Q: What does r2SCAN meta-GGA give for triclinic Cu7Pt4 [P1]?
A: The PDOS(E_F) of platinum 5d orbitals per eV per atom of Pt is 0.58 and the PDOS(E_F) of copper 3d orbitals per eV per atom of Cu is 0.13.

Q: What does r²SCAN shifted to the HSE06 gap give for RbAsClF3 [P-1]?
A: The refractive index n (λ → ∞) is 1.63, the electronic contribution to the dielectric constant is 2.67, the refractive index at a wavelength of 589 nm is 1.66, the zero-frequency electronic birefringence Δn(0) is 0.133, the double refraction for 589 nm light is 0.150 and the reciprocal dispersive power is 35.

Task: estimate the r2SCAN meta-GGA result for rhombohedral Zn8Cu6Si [R-3].
Answer: mean Bader charge on copper atoms -0.30 e, mean Bader charge on zinc atoms 0.21 e and mean Bader charge on silicon atoms 0.12 e

Task: estimate the HSE06 hybrid DFT result for tetragonal Ag5LuF8 [I-4].
Answer: calculated E_g^dir 2.63 eV and bandgap calculated with spin–orbit coupling (SOC) 2.45 eV